First-principles data

When a Zn atom (bonded to 3 O of the surface) of the adsorbed product of the step O-H* + O-ZnEt* → (O)2Zn* + C2H6 (earlier: ZnEt2 binds at O-H and loses Et as C2H6) on OH-terminated amorphous InGaZnO4 (6.9 OH nm⁻²) (coverage 0.86 per nm²) is calculated with PBEsol ΔSCF on r²SCAN+rVV10 geometries (remark: its lab check passed, but had no case like this; one small patch, and a learned potential made the glass; the surface is metastable, as it has a lower form; the product may have lower forms), the Zn 2p3/2 BE shift from the substrate signal is 1.35 eV.